First-principles data

| crystal | symmetry | system | functional | remark | result |
|---|---|---|---|---|---|
| amorphous In-Ga-Zn-O (In:Ga:Zn = 2:3:1) | - | In atom (bonded to 4 O; to 5 O without the defect; 2.21 Å from the defect) at an O vacancy (charge 0; the missing O was bonded to 3 In; nearest metals In at 1.4 Å, In at 2.1 Å, In at 2.2 Å, Ga at 3.1 Å and Zn at 3.3 Å) | HSE06 on r²SCAN geometries | such values missed their lab check, which had only other elements; a learned potential made the glass | ¹¹⁵In NMR quadrupolar coupling parameter C_Q 129 MHz |
| substitutional W on the Hf site near the interface of amorphous HfO2 on monolayer WS2 | - | site in the amorphous HfO2 film, 5.7 Å off interface 1, CN = 6 (O) | HISS | one site in one model; the same calculation in HSE06 missed its lab check | trap level E_t(+2/+1) measured from E_V of the WS2 monolayer 1.52 eV |
| amorphous In-Ga-Zn-O (In:Ga:Zn = 1:3:2) | - | Ga atom (bonded to 4 O at 1.83 to 1.85 Å) (the lower in coupling of 2 such), pristine, quenched model 8 | r2SCAN | such values missed their lab check; a learned potential made the glass | ⁷¹Ga QCC (C_Q) 11.3 MHz; EFG asymmetry parameter η 0.15 |
| C diffusion along the Σ17 (410)[001] symmetric tilt grain boundary in fcc Cu | - | - | PBEsol | the same calculation in r2SCAN missed its lab check | diffusion barrier of interstitial C along [001] 0.71 eV; diffusion barrier of interstitial C along [1-40] 1.49 eV |
| In-Zn-O in the amorphous phase (In:Zn at. ratio 5:1) | - | In atom (bonded to 6 O; to 5 O without the defect; 3.90 Å from the defect) at an O vacancy holding one H (charge +1; as H on metal; the missing O was bonded to 4 In; nearest metals In at 2.0 Å, In at 2.4 Å, In at 2.4 Å, In at 2.9 Å and In at 3.4 Å) | HSE06 on r²SCAN geometries | such values missed their lab check, which had only other elements; a learned potential made the glass | ¹¹⁵In NMR quadrupolar coupling parameter C_Q 316 MHz |
| transfer of a (CH3)3CN ligand from adsorbed Mo((CH3)3CN)2(N(CH3)2)2 to the Mo(321) surface, giving Mo((CH3)3CN)(N(CH3)2)2* + (CH3)3CN*, with 16.2 B atoms per nm² already adsorbed | - | supercell area of 1.67 nm² | RPBE//rev-vdW-DF2 | the barrier may be far too high, as the path may not begin at the reactant's lowest pose; the surface itself rearranges; only an estimate, as no saddle converged | transition-state energy referenced to the vapour-phase reactant 0.36 eV |
| PtCl2(CO)2 + SiF4 → PtClF(CO)2 + SiClF3 TS (ligand exchange, gas phase) | - | singlet-state reaction | ωB97X-D3(BJ) | - | imaginary frequency magnitude 121 1/cm; Hirshfeld group charge Q of the atoms originating from the first reactant 0.37 e |
| reaction Al(N(CH3)2)2* + ZrCpCl3* → Al(N(CH3)2)2Cl* + ZrCpCl2* on Al-terminated D023-ZrAl3(110) | - | - | rev-vdW-DF2 | - | TS Zr···Cl distance (bond cleavage) 2.60 Å; TS Al···Cl distance (bond formation) 3.56 Å; TS imaginary mode frequency with a frozen slab (absolute value) 19 1/cm; q_ads(TS), net Bader charge -1.83 e; zero-point energy contribution to the forward activation barrier 0.00 eV |
| hydroxylated wurtzite ZnO(0001), with 5.6 bridging OH per nm² | - | surface Zn atom (bonded to 4 O, and to N of the adsorbate; 1.1 Å below the adsorbate-free surface's top heavy atom) beside the adsorbed product of the step O-H* + Sn(iPr)(NMe2)3 → O-Sn(iPr)(NMe2)2* + HNMe2, coverage 0.92 per nm² | PBEsol ΔSCF on r²SCAN+rVV10 geometries | its lab check passed, but had no case like this; the slab has an unscreened polarization field; the slab's own field lowers the top's lines by roughly 0.2 eV against the substrate's; the product may have lower forms | Zn 2p3/2 core-level shift with respect to the substrate line -0.17 eV |
| β-Si3N4(0001) surface with 6.0 NH2/nm² and 6.0 NH/nm² | - | reaction N-H* + Sn(tBu)(NMe2)3 → N-Sn(tBu)(NMe2)2* + HNMe2 (first ligand exchange), cell area 1.50 nm² | RPBE//r²SCAN+rVV10 | r2SCAN+rVV10 missed its lab check on barriers | ΔE‡ relative to the adsorbed reactants 1.98 eV; transition state energy E_TS referenced to the non-interacting reactants 2.41 eV; reverse barrier from the adsorbed products 0.03 eV |
| hydroxylated MgO(111) with 9.8 of its 13.1 bridging OH groups per nm² replaced by Cl | - | removal of one surface atom as MgCl2(g), 0.92 nm² supercell | HSE06//r²SCAN+rVV10 | not checked against measurements; a rebuilt layer, which a real surface needn't reach; an upper bound | removal energy of the most easily removed site found, with surface species providing any ligands 2.71 eV |
| the reaction Ta(CH3O)(NH2)* → Ta(NH2)* + CH3O* on N-terminated ε-TaN(10-11) | - | - | rev-vdW-DF2 | this method puts whole depositions too far uphill | surface reaction energy ΔE, each adsorbate in its own cell 0.17 eV |
| gas-phase dissociative ionization e⁻ + CrO2(OEt)2 → CrO(OEt)2 + O⁺ + 2 e⁻ | - | - | ωB97M-V//ωB97X-D3(BJ) | not checked against measurements; the double hybrid and the other functionals disagree | thermochemical threshold at 0 K 17.83 eV |
| theta-Al2O3 | C2/m | Hf on Al's site next to a vacancy of Al, charge +1, spin 3/2, on the Al site with 4 O at a mean 1.77 Å and the Al site with 4 O at a mean 1.77 Å, about Cs symmetry, nucleus: O with 1 Al at 1.81 Å and 1 Hf at 1.98 Å, 2.92 Å from the atom with the most spin | DD-PBE0 on HSE06 geometries | the ground state is unsure | isotropic hyperfine interaction with the oxygen-17 nucleus -24.8 MHz; uniaxial hyperfine constant b of the oxygen-17 nucleus (A∥ = a + 2b) -38.9 MHz; nuclear quadrupole coupling constant of ¹⁷O -14.0 MHz; N↑ − N↓ in the atom's Voronoi cell 0.761 electrons |
| V_C close to the interface between nitrided SiO2 and the polar faces of 4H-SiC | - | 0.8 Å into the 4H-SiC from interface 2, the C face, (000-1), of 4H-SiC against nitrided SiO2, at a site bonded to 1 O + 3 Si | HSE06 | one site in one model; shallow levels aren't counted; the defect moves or rebonds away from this site | equilibrium defect charge at E_F − E_V = 0, referenced to the 4H-SiC valence band 2 e; q at E_F = E_CBM (4H-SiC) 0.00 e |
| monolayer of MoS2, then modified (S replaced by 2 O: 2.9 per nm²) | - | recoil ejection of MoO from the surface, single trajectory, 9.188 eV kick to the whole MoO group along the outward normal (1 Mo-S and 3 Mo-O surface bonds, Mo 1.53 Å below the topmost atom), 1.40 nm² cell at 0 K, fragment taken as the kicked atoms with the ligands they carried, less any lost on the way | r²SCAN molecular dynamics | - | spin moment integrated in the departing fragment's atomic spheres at 14.53 fs 1.05 μB; spin moment integrated in the departing fragment's atomic spheres at 29.45 fs 1.74 μB; spin moment integrated in the departing fragment's atomic spheres at 46.9 fs 1.89 μB; spin moment integrated in the departing fragment's atomic spheres at 67.9 fs 2.20 μB; spin moment integrated in the departing fragment's atomic spheres at 91.9 fs 2.42 μB; spin moment integrated in the departing fragment's atomic spheres at 118.9 fs 2.43 μB |
| hydroxylated monoclinic HfO2(-111), with 2.3 terminal OH and 2.3 bridging OH per nm² | - | band of the Zr-O stretch of O bonded to two Hf and Zr (mixed with the skeletal bend at Hf bonded to Cl and six O; one mode per cell) at the reacting site after the step O-H* + ZrCl4 → O-ZrCl3* + HCl, 1.3 nm² cell | r²SCAN+rVV10 | the product may have lower forms | average length of the stretching bonds 1.996 Å; Cartesian force constant of the bonded pair projected onto the bond axis 11.1 eV/Å²; relative contribution of the named vibration to the band 34 % |
| monoclinic zirconium(IV) oxide | P2_1/c, No. 14 | Ru_Zr defect, charge 0, spin 1, about C1 symmetry, nucleus: O with 3 Zr at 2.07 to 2.15 Å, 2.8 Å from the atom with the most spin | r²SCAN on HSE06 geometries | in a test radical the isotropic part was over 25% off the all-electron value | isotropic hyperfine interaction with the oxygen-17 nucleus -6.38 MHz; uniaxial hyperfine constant b of the oxygen-17 nucleus (A∥ = a + 2b) -2.40 MHz |
| rutile germanium(IV) oxide | - | Cd_Ge defect, spin-polarized, total moment 1 μB at charge state -1 and 0 μB at charge state -2 | HSE06 | - | E(1-/2-) - E_VBM 1.43 eV; E_CBM - E(1-/2-) 2.35 eV |
| initially bare rutile SnO2(110), after replacing 2.3 O per nm² by S | - | reaction O(surface) + H2S(g) → S(surface) + H2O(g), 1.29 nm² cell | RPA@PBEsol//r²SCAN+rVV10 | not checked against measurements; sensitive to the slab's thickness | mean differential reaction energy over the range from zero to this coverage -0.61 eV |
| amorphous In-Zn oxide (In:Zn = 2:1) | - | random O atom, defect-free | r²SCAN with half a core hole | such values missed their lab check; a learned potential made the glass | arithmetic mean of the oxygen K-edge onsets of the 10 sites whose bonding environment is 3 In (defined at 0.25 Mb, 1 eV spectral broadening, energy axis calibrated with the measured ZnO peak) 531.18 eV; site-averaged oxygen K-edge X-ray absorption onset for the 26 atoms bound to 3 indium and 1 zinc (taken at 0.25 Mb after 1 eV broadening and calibration to the experimental peak of ZnO) 531.42 eV; arithmetic mean of the oxygen K-edge onsets of the 9 sites whose bonding environment is 4 In (defined at 0.25 Mb, 1 eV spectral broadening, energy axis calibrated with the measured ZnO peak) 531.40 eV; site-averaged oxygen K-edge X-ray absorption onset for the 4 atoms bound to 1 indium and 3 zinc (taken at 0.25 Mb after 1 eV broadening and calibration to the experimental peak of ZnO) 531.79 eV; E_centroid (O K-edge XAS, 528–548 eV, 1 eV broadening, calibrated to expt. ZnO peak, avg. of 64 sites) 538.45 eV; lowest O K-edge XAS centroid among 64 sites (528–548 eV window, 1 eV broadening, aligned to the experimental peak of ZnO) 537.74 eV |
| Si0.5Ge0.5(100) with each dimer bearing OH at its Si end and H at its Ge end, on alternating sides from dimer to dimer along the row | - | band of the bend of GeH bonded to three Si (2 modes per cell) at the reacting site before the step O-H* + HfCl4 → O-HfCl3* + HCl, 1.2 nm² surface cell | PBEsol | not checked against measurements; one random arrangement of the alloy | per-cell infrared absorption intensity for light polarized normal to the surface 0.7 km/mol |
| product complex of the gas-phase abstraction Co(tmeda)Cl2 + OH → Co(CH3N(CH2)CH2CH2N(CH3)CH3)Cl2 + H2O | - | triplet; tmeda: tetramethylethylenediamine | ωB97X-D3(BJ) | spin-contaminated | S − ΣS(free reactants) at 298 K, 1 bar -148.9 J/(mol K); Co···O separation in the additional bonding contact between the reactants 2.43 Å; Mayer bond order (MBO) of the additional Co–O bond linking the reactants 0.25; Hirshfeld group charge Q of the atoms originating from the first reactant 0.12 e; excess of spin-up over spin-down electrons on the first reactant's atoms 1.97 |
| hafnium zirconate | P-1, No. 2 | Pd_Hf defect, alloy with ordered site occupancies | DD-RSH-CAM | less sure for a partly filled d or f shell | E(0/1-) - E_VBM 2.62 eV; E_CBM - E(0/1-) 3.91 eV; E(1-/2-) - E_VBM 3.00 eV; E_CBM - E(1-/2-) 3.53 eV; E(2-/3-) - E_VBM 4.76 eV; E_CBM - E(2-/3-) 1.77 eV |